Computed values

With DFT (r2SCAN), we obtain for La2Y2Au3 (I213, No. 199) an energy of formation of -0.73 eV per atom.
Calculations on YRh2Sn (P63/mmc, No. 194) with DFT (r2SCAN) yield an energy of formation of -0.78 eV per atom.